Calculated properties

At the r²SCAN level, a neutral Fe-on-Ni antisite (next to 2 Fe, 2 Ga and 8 Ni) in FeNi6Ga (space group P4/mmm) (32-atom cell, from the pure elements) shows an E_form of 0.31 eV.

According to mBEEF, a neutral yttrium vacancy (VY) in tetragonal Ca5Mg4Y (space group P4/mmm) (40-atom cell, from the pure elements) (remark: doubtful: it includes the strain energy of another functional's geometry) has an E_form of 0.85 eV.

At the PBEsol level, rhombohedral Cd2Zn2S3Te (11-20) (space group R3m) (6.1 Å film) shows a VBM depth below vacuum of 5.71 eV.

According to PBEsol, substitutional thallium on the indium site (TlIn) in monoclinic Ti5In2 (space group C2/m) (1 in 8) has a substitution energy E_sub of 0.45 eV.